According to DFT-r2SCAN, a Zn atom (bonded to 4 O; 3.84 Å from the defect) at interstitial H (charge +1; as a hydroxyl; nearest metals Ga at 2.4 Å, Zn at 2.6 Å, Ga at 2.6 Å, Ga at 3.1 Å and Zn at 3.1 Å) in InGaZnO₄ in the amorphous phase (remark: such values missed their lab check; a learned potential made the glass) has a ⁶⁷Zn quadrupole coupling constant (C_Q) of 15.8 MHz and an EFG tensor asymmetry of 0.80.

According to DFT-HSE06, interstitial Pt in alpha-quartz SiO2 in P3221 (net spin 1 μB at charge -1 and 0 μB at charge -2, in a metastable form at charge -1) (remark: one charge is never the lowest (negative U); such values missed their lab check) has a free-to-bound emission linewidth at 0 K (electron capture in charge state -1) of 0.53 eV and an emission linewidth at 0 K for hole capture by the -2 charge state of 0.51 eV.

At the harmonic transition-state theory on r2SCAN+rVV10//rev-vdW-DF2 level, the reaction Ru(acac)3* + O* → Ru(acac)2* + CH3C(O)2CHC(CH3)O* on Ru(10-11) (acac: acetylacetonate) (remark: the same calculation in rev-vdW-DF2 missed its lab check on barriers; close to its periodic image, so may depend on the cell's size; the barrier may be far too high, as the path may not begin at the reactant's lowest pose; only an estimate, as no saddle converged) shows a common logarithm of the rate constant of the forward reaction in s⁻¹ per site, at 200 °C and unit coverages of -13.5, a common logarithm of the rate constant of the forward reaction in s⁻¹ per site, at 300 °C and unit coverages of -8.6, a common logarithm of the rate constant of the forward reaction in s⁻¹ per site, at 400 °C and unit coverages of -5.1 and a common logarithm of the rate constant of the back reaction in s⁻¹ per site, at 300 °C and unit coverages of -5.7.

According to one-shot HSE06 on r2SCAN+rVV10 orbitals and geometries, free-standing HfO₂(111) (cubic P4̄3m parent phase, thickness of 5 cation layers) (at -6% biaxial strain, bare, held to its symmetry) (remark: not checked against measurements; includes the effect of the field from its faces' net charge; keeps its phase only while its symmetry is held) has a (E_slab − N·E_bulk)/(2A), with E_bulk at the same strain as the slab of 0.666 J/m² and an energy relative to the unstrained bulk monoclinic (P21/c) phase of 497.2 meV per cation.